Calculated properties

Calculations on GaGeZr (010) (space group Cmcm) with r2SCAN meta-GGA (remark: on (010), next to Ge and Zr) yield a r2SCAN E_act for surface dissociation of H₂ (gas-phase initial state) of 0.72 eV, a DFT-r2SCAN reaction barrier for H₂ dissociation from the adsorbed molecular precursor of 1.00 eV, a r2SCAN TS energy for H₂ dissociation relative to the gas-phase molecule and clean surface of 0.72 eV and a H₂ dissociated-state energy with the fragments next to each other (r2SCAN meta-GGA) of 0.66 eV. Calculations on Al₂FeNi₅ (space group Cmmm) with r2SCAN meta-GGA yield a density ρ of 7.45 g/cc, an E_hull (compound itself excluded from the hull) of 20 meV/atom, a cohesive energy of 4.78 eV per atom and an electronic DOS g(E_F) of 0.44 per eV per atom. Calculations on AsTi (space group P6₃/mmc) with r2SCAN+rVV10 yield a ΔH_f of -1.08 eV per atom. Calculations on Hf3Nb3Sn2 (space group R32) with r2SCAN meta-GGA yield a density ρ of 10.87 g/cc, an E_hull (compound itself excluded from the hull) of 71 meV/atom, a cohesive energy of 5.82 eV per atom and an electronic DOS g(E_F) of 1.26 per eV per atom.